compound	case	functional	remark	result
Pca2_1 Hf₀.₅Zr₀.₅O₂ (001) slab in vacuum (6 cation layers)	polar axis c, Hf and Zr in alternate planes, with 1 × (O replaced by NH) on each face per 26 Å² cell, faces named by its polarization as cut	LDA on r2SCAN+rVV10 geometries	not checked against measurements; the film left that phase as it relaxed, and what it became depends on the search; rough, as the bare film leaves this phase	E(products) − E(reactants) per O replaced by NH when the bare slab reacts with NH₃ and liberates H₂O 1.075 eV
a free-standing (101) film of 8 cation layers cut from polar orthorhombic (Pca21) ZrO2	polar axis c, at +3% biaxial strain, with 1 × (OH⁻ added on the positive face and H⁺ added on the negative face) per 39 Å² cell	LDA on r2SCAN+rVV10 geometries	not checked against measurements; the bare film is only metastable	total-energy change per pair of compensating surface charges, relative to the bare film, with H₂O consumed (negative if favored) -2.189 eV